Calculated properties

The etch step (*O)3SiBr + H2O(g) → (*O)2SiBr(OH) + *OH (H2O breaking the Si-O back bond) on α-cristobalite SiO2(101) at a single-silanol coverage of 4.9 groups/nm² (1.63 nm² slab model) was studied in r2SCAN+rVV10 (remark: charges from the smooth valence density), where its total Bader charge of the atoms that came from the gas (with the products adsorbed) equals -0.07 e.